Q: What does r2SCAN give for SrCu2Zn (space group R-3m)?
A: The ρ0λ within the basal plane is 9.016 10⁻¹⁶ Ω m² and the out-of-plane (c-axis) ρλ product is 24.55 10⁻¹⁶ Ω m².

Task: estimate the PBEsol result for Li3UO4 (space group I4/mmm) (+3% uniaxial strain along [100], other dimensions held) (remark: without LO-TO splitting).
Answer: top zone-centre optical mode 604 cm^-1

Task: estimate the MS0 result for Ge2Sn4SiC (space group #38).
Answer: average DOS within approximately ±0.2 eV of the Fermi level 0.160 states/eV per atom

Task: estimate the revTPSS result for LiSc2AuO2Te2 (space group #115) (remark: doubtful: it includes the strain energy of another functional's geometry).
Answer: ΔEf -1.85 eV per atom

Q: What does GLLB-SC give for Li4NCl (space group #166) (+1% biaxial strain parallel to (0001), zero out-of-plane strain)?
A: The calculated Eg is 4.19 eV.

Q: What does PBEsol give for CdZnSi2SbP3 (space group #1) (pressure: 4 GPa) (remark: without LO-TO splitting)?
A: The top zone-centre optical mode is 500 cm^-1.

Q: What does MACE-MPA-0 (machine-learned potential) give for Mg4S2SeTe (space group #121)?
A: The elastic stiffness c44 is 24.54 GPa, the Poisson's ratio (Voigt–Reuss–Hill average) is 0.338, the aggregate compressional wave velocity VP is 4.988 km s⁻¹, the polycrystalline transverse sound velocity is 2.465 km s⁻¹ and the θD from the mean sound velocity is 275.1 K.

Task: estimate the r2SCAN+D3(BJ) result for ZnHg2SeTe2 (space group P3m1).
Answer: ΔEf -0.30 eV per atom